Simulation summary

Al substituting for Si at the coincidence interface of Si-terminated CoSi2(111) with N-terminated WC-type TaN(0001), substituting on the most compressed Si site, one solute atom per 0.86 nm², matched at 7:12 surface cells, rotated by 10.9°, TaN strained by -2.2% and -2.2% / r²SCAN (remark: not checked against measurements; an idealized interface, with no sites tried inside the TaN; a lower structure may exist; the clean interface may be only metastable) / ΔE_seg from a substitutional site in bulk CoSi2 (negative = attractive): -0.88 eV